Calculations on HgZn3Te2Se2 (space group Cm) with PBEsol yield an energy of mixing from HgZn3Se4 and HgZn3Te4 in the Cm structure of 25.82 meV/atom.